Simulation summary

DFT (PBEsol) run on NaLiTa2S4 (P-3m1, #164), -1.5% biaxial strain in (0001), no Poisson relaxation finished: strain energy = 6.433 meV atom⁻¹, avg. in-plane stress (+ = tension) = -4.036 GPa
optPBE-vdW run on Mg2Au4Se3S5 (P1) (remark: doubtful) finished: hole effective mass (harmonic mean over directions) = 1.202 m0